DFT results

Q: What does N12 give for the point defect V(Ti)⁰ (8-fold site) in Mo2Si3Ti3 (Amm2) (32-atom supercell)?
A: The density of states N(E) averaged over approximately EF ± 0.4 eV is 0.796 states/eV per atom.

Task: estimate the r2SCAN meta-GGA result for Sn substituting for Ge in PdNiGe (P4/nmm) (1 in 8).
Answer: density of states N(E) averaged over approximately EF ± 0.4 eV 0.224 states/eV per atom

Task: estimate the mBEEF result for the point defect Nb(Si) in linzhiite (FeSi2) (1 out of 16).
Answer: density of states N(E) averaged over approximately EF ± 0.4 eV 0.384 states/eV per atom

Task: estimate the r²SCAN+SOC result for Rb2AcOsO6 (Fm-3m).
Answer: density of states N(E) averaged over approximately EF ± 0.4 eV 0.429 states/eV per atom